First-principles data

HSE06-D3(BJ)//r2SCAN+rVV10 gives the reaction Si-H* + SiH3(NMe2) → Si-SiH3* + HNMe2 (ligand exchange on a hydrogen-ended surface) on Si(100)-(2×1):H (one H per dimer atom) (simulation box cross-sectional area: 1.18 nm2) (remark: not checked against measurements) an initial-state adsorption energy ΔE_ads (negative if energetically favourable) of -0.49 eV, a final-state energy with the by-product desorbed, referenced to the isolated reactants of -0.09 eV, an energy change on going from infinitely separated reactants to surface-bound products, before any desorb of -0.38 eV and an energy of desorption of the volatile reaction product of 0.29 eV.
HSE06-D3(BJ)//r2SCAN+rVV10 with a ωB97M-V cluster correction gives the reaction P(SiH3)3(g) + Cl* → P(SiH3)2* + SiH3Cl(g) (exchange with a surface group; the two bonds swap partners) at a surface Ge atom on Cl-covered Ge(111) (1.25 nm² cell) (remark: not checked against measurements) a binding energy before reaction (negative if bound) of -0.40 eV, an energy change on going from the separated reactants to the separated products of -0.12 eV, a reaction energy excluding product desorption (separated reactants to adsorbed products) of -0.37 eV and a desorption energy of the volatile product of 0.25 eV.
r2SCAN+rVV10 gives the reaction O-Y(MeCp)2* + H2O → O-Y(MeCp)(OH)* + MeCpH (co-reactant's ligand exchange; following O-H* + Y(MeCp)3 → O-Y(MeCp)2* + MeCpH; the grafted Y is bonded to one O and one OH of the surface) on α-cristobalite SiO2(101) surface with 4.9 single silanol groups/nm² (simulation box cross-sectional area: 1.63 nm2) (remark: not checked against measurements; includes a rearrangement of the surface) an initial-state adsorption energy ΔE_ads (negative if energetically favourable) of -1.02 eV.
rev-vdW-DF2//r2SCAN+rVV10 gives the reaction N-H* + Pt(MeCp)Me3 → N-Pt(MeCp)Me2* + CH4 (first ligand exchange) on β-Si3N4(0001) with 6.0 NH2 and 6.0 NH per nm² (1.50 nm² cell) (remark: not checked against measurements) an initial-state adsorption energy ΔE_ads (negative if energetically favourable) of -0.56 eV, a final-state energy with the by-product desorbed, referenced to the isolated reactants of 0.30 eV, a reaction energy ΔE at the best site sampled, with reactants and products at infinite separation of 0.06 eV, an energy change on going from infinitely separated reactants to surface-bound products, before any desorb of 0.24 eV and an energy of desorption of the volatile reaction product of 0.06 eV.